Within HSE06 ΔSCF on r²SCAN+rVV10 geometries, a C atom (bonded to 3 H and O; one of 4 alike) of intact adsorbed Hf(OMe)4 on hydroxylated α-Al2O3(0001), with 15.3 bridging OH per nm² (coverage 0.73 per nm²) (remark: not checked against measurements) is found to have an E_b(C 1s) − E_b(1s of C bonded to 3 H and O in gaseous Hf(OMe)4) of -2.09 eV.
A C atom (in C2H6N; bonded to 3 H and N; 0.2 Å above the adsorbate-free surface's top heavy atom; one of 2 alike) of reacted Sn(NMe2)4 (split into C7H21N3Sn (with CH3 from the slab, with no bond to the surface) and C2H6N (on Si)) on α-cristobalite SiO2(101) surface with 4.9 Si-CH3 groups per nm² (surface coverage 0.61 nm⁻²) was studied in HSE06 ΔSCF on r²SCAN+rVV10 geometries (remark: not checked against measurements; other products may be lower), where its carbon 1s binding energy minus that of carbon bonded to 3 hydrogen atoms and one nitrogen atom in gaseous Sn(NMe2)4 equals -0.91 eV.
Within RPBE ΔSCF on r²SCAN+rVV10 geometries, a C atom (bonded to 3 H and C; one of 3 alike) of intact adsorbed tBuNH2 on Ru(0001)-p(2×2)-O (θ = 1/4, hcp sites) (surface coverage 0.99 nm⁻²) (remark: not checked against measurements; the hole is probably overscreened in this small cell) is found to have a core-level C 1s binding-energy shift (relative to C bonded to 3 H and C in gaseous tBuNH2, after adding the adsorbate-free surface's work function) of -0.63 eV.
A C atom (bonded to H and 2 N; C-N 1.33 to 1.34 Å) of intact adsorbed 1,2,4-triazole on a-HfO2 (6.7 OH/nm²) (surface coverage 0.84 nm⁻²) was studied in PBEsol ΔSCF on r²SCAN+rVV10 geometries (remark: not checked against measurements; one small patch, and a learned potential made the glass; less sure, as electrons probably drifted into a level that the hole pulls down), where its core-level C 1s binding-energy shift (relative to C bonded to H and 2 N in gaseous triazole, 1.32 and 1.34 Å from its heavy neighbours) equals -1.10 eV.
A C atom (in C6H6N; bonded to H and 2 C, and to 2 Mo of the surface; one of 2 alike) of the adsorbed product of the step aniline → NHPh* + H* (aniline dissociates at a bond to H) on bare Mo(110) (coverage 0.89 per nm²) was studied in RPBE ΔSCF on r²SCAN+rVV10 geometries (remark: not checked against measurements; the product may have lower forms), where its ΔE_B(C 1s) with Φ of the adsorbate-free surface added, referenced to the C site in gaseous PhNH2 bonded to H and 2 C at heavy-atom distances of 1.39 and 1.40 Å equals -0.75 eV.
A C atom (in C11H24N3Zr; bonded to 3 H and N; C-N 1.45 Å; one of 2 alike) of reacted ZrCp(NMe2)3 (turned into C11H24N3Zr (with H from the slab, on O)) on silicon (100) surface (2×1) whose dimers each carry one hydrogen atom and one OH group, with all the groups on the same side of the row (surface coverage 0.85 nm⁻²) was studied in HSE06 ΔSCF on r²SCAN+rVV10 geometries (remark: not checked against measurements; other products may be lower), where its shift in C 1s binding energy from that of C bonded to 3 H and N in tris(dimethylamido)cyclopentadienylzirconium vapour equals -1.60 eV.
A C atom (in C4H8O; bonded to H, O and C, and to N of the surface) of reacted butanal (inserted into a surface Si-N bond) on amorphous Si3N4 with 4.3 NH2 and 4.3 NH per nm² (coverage 0.86 per nm²) was studied in HSE06 ΔSCF on r²SCAN+rVV10 geometries (remark: not checked against measurements; one small patch, and a learned potential made the glass; the surface is metastable, as it has a lower form; other products may be lower), where its core-level C 1s binding-energy shift (relative to C bonded to H, O and C in gaseous butanal) equals -2.77 eV.
A C atom (bonded to H, 2 C and Pt) of intact adsorbed Pt(MeCp)Me3 on adsorbate-free Ir(111) (surface coverage 0.98 nm⁻²) was studied in PBEsol ΔSCF on r²SCAN+rVV10 geometries (remark: not checked against measurements), where its core-level C 1s binding-energy shift (relative to C bonded to H, 2 C and Pt in gaseous Pt(MeCp)Me3, 1.43, 1.43 and 2.33 Å from its heavy neighbours, after adding the adsorbate-free surface's work function) equals -0.36 eV.
A C atom (bonded to O and 2 C, and to W of the surface) of intact adsorbed acetone on bare W(110) (coverage 0.88 per nm²) was studied in RPBE ΔSCF on r²SCAN+rVV10 geometries (remark: not checked against measurements), where its core-level C 1s binding-energy shift (relative to C bonded to O and 2 C in gaseous acetone, after adding the adsorbate-free surface's work function) equals -3.70 eV.